Calculated properties

RPBE gives diffusion of the Si self-interstitial along the coincidence interface of Si-terminated CoSi2(111) with Ta-terminated WC-type TaN(0001) (matched at 7:12 surface cells, rotated by 10.9°, TaN strained by -2.2% and -2.2%) (remark: the same calculation in r2SCAN missed its lab check; an idealized interface; may depend on the cell's width) a migration energy barrier in the [-101] direction of 1.60 eV and a migration energy barrier in the [1-21] direction of 1.60 eV.
HSE06 on r2SCAN+rVV10 geometries predicts that o-ZrO2 (Pca2₁, polar) (pinned to the (111) surface mesh of the polar phase at -1% biaxial strain, own lowest-energy film orientation) (remark: not checked against measurements) has an offset of the highest occupied level from that of the polar Pca2_1 film, aligned at the anions of 0.00 eV and a conduction band edge relative to that of the polar Pca21 film, with levels aligned at the anions of 0.01 eV.
r2SCAN+rVV10 predicts that the reaction butanal → C4H7O* + H* (by C-H scission) on TiN(111) capped by 1 ML O in the next-layer N positions, with one in three O bearing H (cell footprint 0.93 nm²) has a H–O separation at the saddle point for the bond that forms of 1.11 Å, a C–O separation at the saddle point for the bond that forms of 1.50 Å, a dTS(C–H) of the bond cleaved in the reaction of 1.67 Å and a lower bound for the imaginary normal-mode frequency of the first-order saddle point of 465 cm-1.
r2SCAN ΔSCF on r2SCAN+rVV10 geometries gives a surface Al atom (bonded to 3 N, and to N of the adsorbate; level with the adsorbate-free surface's top heavy atom) beside intact adsorbed HNMe2 on bare AlN(10-10) surface (at a coverage of 1.08/nm²) (remark: its lab check passed, but had no case like this) an Al 2p3/2 BE shift from the substrate signal of 0.24 eV, an initial-state contribution to the Al 2p3/2 core-level shift relative to the substrate peak of 0.07 eV and a final-state component of the Al 2p3/2 CLS (referenced to the substrate line) of 0.17 eV.
r2SCAN with semicore states predicts that a Zn atom (bonded to 4 O at 1.94 to 2.09 Å) in InGaZnO4 quenched into the amorphous state at 3 K ps⁻¹ (non-defective cell, melt-quench realization 4) (remark: such values missed their lab check; a learned potential made the glass) has a ⁶⁷Zn quadrupolar coupling constant C_Q of 31.9 MHz.
PBE0-D3(BJ)//ωB97X-D3(BJ) predicts that the gas-phase dissociative ionization e⁻ + NiMe2 → NiMe⁺ + CH3 + 2 e⁻ (remark: not checked against measurements; a ground state's spin is unsure) has a thermochemical reaction threshold ΔE(0 K) of 9.79 eV.
r2SCAN+rVV10 gives the 180° domain wall on (100) in polar orthorhombic (Pca21) HfO2 (with the tetragonal pattern kept and the polar layers in register, strained across the polar axis by 0% along a and +3% along b) an average hafnium bond length within a domain of 2.157 Å, an average bond length of Hf at the domain wall of 2.153 Å and a Hf mean bond length (moving domain wall, transition state) of 2.166 Å.
LAK on r2SCAN geometries predicts that a Ga atom (neighbours O at 1.86, 1.87 and 1.91 Å; H at 2.18 Å; nearest metal Ga at 3.07 Å; 1.7 Å from the defect) with the most spin in its sphere at an O vacancy holding one H (charge 0; as H on metal; the missing O was bonded to 3 Ga; nearest metals Ga at 1.7 Å, Ga at 1.8 Å, Ga at 2.0 Å, Ga at 3.2 Å and Ga at 3.5 Å) in non-crystalline Ga-Zn oxide of metal composition Ga:Zn = 5:1 (remark: a learned potential made the glass; this form is never the stable one in HSE06) has an integrated s spin density within the atom's PAW sphere of 0.120 electrons, a p-orbital spin population in the atom's PAW sphere of 0.089 electrons and a l = 2 spin population in the atom's PAW augmentation sphere of 0.005 electrons.
RPBE on rescaled r2SCAN geometries gives a suspended (001)-oriented film, 0.64 nm in thickness, of TiSi2 (titanium disilicide) (Fddd, #70) (a < b < c setting, 3 atomic layers thick, ordered N adlayer on the top surface at 5.1 atoms/nm², T = 300 K, transport along [1-10]) (remark: not checked against measurements) a Sharvin conductance per width GSh/W at a Fermi-level offset of -0.2 eV of 3.28 G₀/nm, a Sharvin conductance per width GSh/W at a Fermi-level offset of -0.1 eV of 2.89 G₀/nm, a Sharvin conductance per width GSh/W at a Fermi-level offset of +0.1 eV of 3.23 G₀/nm and a Sharvin conductance per width GSh/W at a Fermi-level offset of +0.2 eV of 4.22 G₀/nm.
RPBE//rev-vdW-DF2 predicts that the reaction TiBr4* + SiI3* → TiBr3* + SiBrI3* on Si-terminated TiSi(210) (axes b < c < a) (remark: this method puts whole depositions too far uphill; an adsorbate has partly split) has a reaction energy with each species adsorbed separately of 0.00 eV.
LAK on r2SCAN geometries gives an In atom (neighbours O at 2.09, 2.12, 2.14, 2.21 and 2.42 Å; nearest metal In at 3.07 Å; 4.55 Å from the defect) at an O vacancy (charge +1; the missing O was bonded to 4 In; nearest metals In at 2.2 Å, In at 2.3 Å, In at 2.4 Å, In at 2.5 Å and In at 3.2 Å) in non-crystalline In–Ga–Zn oxide with [In]:[Ga]:[Zn] = 4:2:3 (remark: not checked against measurements; a learned potential made the glass; it may ionize in a larger cell; the isotropic part lacks core polarization; this form is never the stable one in HSE06) an isotropic part of the ¹¹⁵In hyperfine tensor of 306 MHz, an A_min(¹¹⁵In) (hyperfine principal value of smallest magnitude) of 303 MHz, an A_mid(¹¹⁵In) (hyperfine principal value of intermediate magnitude) of 303 MHz and a principal value of A(¹¹⁵In) with the largest magnitude of 311 MHz.
r2SCAN on r2SCAN+rVV10 geometries predicts that the reaction Si-OH + H2O → Si-OH + H2O of one molecule with one Si-OH bond in amorphous SiO2 with one OH group to six Si (modelled as Si36O75H6) (at one 1.62 Å bond picked for a low product, with the attacked Si bonded to 4 O, and the leaving O to 1 H and 1 Si at an angle of 116° to the bond) (remark: not checked against measurements; the glass is a bond-switching model) has an encounter complex energy relative to the infinitely separated molecule and glass of 0.12 eV.
LAK on r2SCAN geometries predicts that Si (Fd-3m) doped with 1.56 at.% substitutional In (7.7×10²⁰ cm⁻³) (neutral dopants arranged periodically, fixed undoped r2SCAN cell, without spin-orbit interaction) (remark: not checked against measurements; the mass is rough, as the band is strongly mixed) has a Fermi-surface band velocity as a fraction of the undoped band's, corrected for folding by the dopant superlattice of 0.95.
r2SCAN+rVV10 gives the reaction [C2H5O]* + Ru(chd)(CO)3 → [C2H5O]Ru(chd)(CO)2* + CO (Ru(chd)(CO)3 = tricarbonyl(1,3-cyclohexadiene)ruthenium) at a full inhibitor layer of ethanol (bound by EtOH → C2H5O* + ½ H2; 5.7 per nm²) on bare Ru(0001) (1.57 nm² cell) (remark: not checked against measurements; the top may be a constrained point on the way into the layer) a ΔE‡ relative to the separated reactants of 1.71 eV.
LC-ωPBE-D3(BJ)/SMD//B3LYP-D4 gives HF/AcOH-induced Si–O scission in Si(OH)2F-OSiH3 (a cluster mimicking SiO2) in aqueous medium (associative route in 1 M pre-associated etchant with 3 extra explicit solvent waters) (remark: this method missed its lab check) an overall free-energy barrier ΔG‡ (25 °C, largest climb from the reactants or any earlier minimum) of 45.6 kJ mol⁻¹ and a common logarithm of the transition-state theory (TST) rate per bond per second with 1 molar pre-associated etchant at 25 °C of 4.8.
scalar-relativistic PBE0 gives a pair of neutral H and I atoms in vacuum (lowest-lying state found, measured from the free-atom dissociation limit) (remark: not checked against measurements) an interatomic potential energy U(r) at r = 0.05 Å of 9857.4 eV, an interatomic potential energy U(r) at r = 0.07 Å of 6149.8 eV, an interatomic potential energy U(r) at r = 0.1 Å of 3567.1 eV, an interatomic potential energy U(r) at r = 0.125 Å of 2468.3 eV, an interatomic potential energy U(r) at r = 0.15 Å of 1804.6 eV and an interatomic potential energy U(r) at r = 0.2 Å of 1079.4 eV.
ωB97X-D3(BJ) predicts that gaseous In(OEt)⁺ (doublet, cation of: ethoxoindium) has a charge on the In atom from Hirshfeld population analysis (HPA) of 0.76 e, a net charge on the OC2H5 ligand from Hirshfeld population analysis of 0.24 e, an In Hirshfeld spin population of 0.01 and a Hirshfeld (stockholder) spin population on the OCH₂CH₃ ligand of 0.99.
PBEsol predicts that a V_N in a TaN(001)-electrode stack of amorphous HfO2 (within the electrode, d = 4.5 Å from interface 1, site with 6 Ta bonds, 8.0×10¹³ cm^-2) (remark: one site in one model; not checked against measurements) has a formation energy at the metal gate Fermi level, chemical potential from N2 molecules of 1.42 eV.
HSE06 gives vanadium on the beryllium site in wurtzite beryllia (remark: this method missed its lab check) a maximum stable charge state of 3 e and a minimum stable charge q_min of -3 e.
HSE06 predicts that a N_O center in theta-aluminium oxide (C2/m, #12) (charge +2, spin 1/2, on the O site with 3 Al at a mean 1.83 Å, about C1 symmetry, nucleus: O with 4 Al at 1.81 to 2.10 Å, 3.01 Å from the atom with the most spin) has a ¹⁷O isotropic hyperfine coupling constant of -3.44 MHz, an electron–nuclear dipolar coupling constant T for ¹⁷O (A∥ = A_iso + 2T) of -2.14 MHz, an e²qQ/h for ¹⁷O of -1.13 MHz, an electric field gradient asymmetry parameter of 0.61, a N↑ − N↓ in the atom's Voronoi cell of 0.012 electrons and a p-orbital spin population in the atom's PAW sphere of 0.009 electrons.
harmonic transition-state theory on optB88-vdW//rev-vdW-DF2 gives BHOH(ads) → BOH(ads) + H(ads) on the Mo(321) surface (remark: the same calculation in rev-vdW-DF2 missed its lab check on barriers) a 200 °C forward rate constant, log10(k/s⁻¹) of 11.6, a 300 °C forward rate constant, log10(k/s⁻¹) of 11.9, a 400 °C forward rate constant, log10(k/s⁻¹) of 12.1 and a lg(k_rev/s⁻¹) at 300 °C, site-normalised, unit coverages of 8.7.
r2SCAN gives crystalline SiGe (F-43m) containing 6.25 Tl_Ge impurities per hundred Ge sites (1.5×10²¹ cm⁻³) (neutral dopants periodically arranged in the ordered alloy, cell fixed to the undoped r2SCAN one, site point group -43m) (remark: not checked against measurements) an average Tl nearest-neighbor distance of 2.533 Å, a deviation of the thallium position from the ideal site of 0.00 Å and a ⟨dNN⟩ of the replaced atom in the pure host of 2.402 Å.
PBEsol ΔSCF on r2SCAN geometries gives a Mg_Ga center in beta-gallia (charge -1, on the Ga site with 6 O at 1.94 to 2.07 Å, atom: Ga with 6 O at 1.90 to 2.11 Å, 3.0 Å from the defect) (remark: such values missed their lab check, which had only other elements) a Ga 2p core-level shift relative to the same site in the perfect crystal of -0.47 eV and a Ga 2p BE shift referenced to the mean over Ga sites in the pristine host of -0.54 eV.
PBE0-D3(BJ)//ωB97X-D3(BJ) predicts that gaseous W(CO)(NO)⁺ (triplet, cation of: carbonyl(nitrosyl)tungsten) (remark: the singlet is spin-contaminated, so the true gap is probably about twice this; a ground state's spin is unsure) has a singlet–triplet electronic energy gap (ES − ET) of 0.29 eV.
r2SCAN predicts that Gd-doped, O-deficient tetragonal Hf0.5Zr0.5O2 (P42/nmc) with Gd on 6.25% of cation sites and compensating vacancies on 1.56% of O sites (+1% biaxial strain relative to the polar phase's (001) plane, lowest-energy orientation for this phase, one Hf15Zr15Gd2O63 SQS cell) (remark: not checked against measurements; the tetragonal cell is distorted, and is tetragonal only on average) has an ε∞ (mean) of 4.76.
HSE06 predicts that interstitial lithium diffusion in cubic yttrium(III) oxide (Ia-3, #206) (path: the lowest for long-range travel, charge +1) (remark: not checked against measurements) has a diffusion energy barrier of 0.89 eV, a migration volume ΔVm = ∂Em/∂P of -2.7 Å3, a dE_m/dε for in-plane biaxial strain, (001) plane (ε > 0 in tension) of 26 meV/%, a lower limit over orientations of the slope of hopping barrier versus tensile strain, uniaxial loading along [110] of -3 meV/% and a largest (most positive) strain coefficient of the migration energy among orientations, under uniaxial tension along [110] of 24 meV/%.
HSE06 gives the Hf_Si–H_i center in quartz (silicon dioxide) (P3221, #154) (spin-polarized, total moment 0 μB at charge state +1 and 1 μB at charge state 0) (remark: one charge is never the lowest (negative U); such values missed their lab check) a spectral width of the emission at T = 0 K (h⁺ capture, initial q = 0) of 0.69 eV.
PBEsol predicts that the band of the N-H stretch of hydrogen-bonded NH2 bonded to Si (one mode per cell) at the reacting site after the step N-H* + Hf(NMe2)4 → N-Hf(NMe2)3* + HNMe2 on (0001) surface of β-Si3N4 bearing 6.0 NH2 and 6.0 NH per square nanometer (cell covering 1.5 square nanometres) (remark: the product may have lower forms) has a mean bond distance of the stretching bonds of 1.034 Å.
PBEsol + Boltzmann transport predicts that D022 HfGa3 (I4/mmm, #139) (remark: the same calculation in r2SCAN missed its lab check) has an electrical resistivity due to phonon scattering at 673 K, current along a of 25.6 μΩ·cm, a ρph along the c axis at 673 K of 28.2 μΩ·cm and an orientationally averaged phonon-limited resistivity at 673 K of 26.4 μΩ·cm.
binary-encounter-Bethe (BEB) theory on Hartree-Fock orbitals with an ωB97M-V threshold gives gaseous C6H5F (name: fluorobenzene) a maximum of the total ionization cross section σ_ion(E) for electron collisions of 12.6 Å².
RPBE//rev-vdW-DF2 gives the reaction Ir(C2H4)2(acac)* + O* → Ir(CH3C(O)CC(CH3)O)(C2H4)2* + OH* on Ir(111) (acac: acetylacetonate) (remark: the barrier may be too low, as DFT didn't follow the whole path) a ΔE‡ from the separately adsorbed reactants of 1.53 eV.
r2SCAN+rVV10 gives one Mo atom on free-standing monolayer 1H-MoSe2 with one Mo vacancy (remark: not checked against measurements; a trap on the path costs more to leave; leaving the opening costs more) a through-sheet diffusion barrier from where the atom lands of 0.02 eV.